clean Co(0001), surface Co atom (bonded to 2 H and 9 Co; 0.1 Å above the adsorbate-free surface's top heavy atom) beside reacted Si2H6 (split into H4Si2 (on Co) and 2 × H (on Co)), coverage 1.19 per nm²
functional: RPBE ΔSCF on r2SCAN+rVV10 geometries
remark: its lab check passed, but had no case like this; its calibration, in a metal, may not carry over; other products may be lower; about the mean of a spin-split line
Fermi-referenced Co 2p3/2 XPS binding energy calibrated to a single measured peak: 778.14 eV